First-principles data

the dissociative attachment of a free electron to AsBr₂ (gas phase, products AsBr⁻ and Br) was studied in CCSD(T)//ωB97X-D3(BJ) (remark: not checked against measurements), where its reaction threshold energy from thermochemistry at 0 K equals 1.10 eV.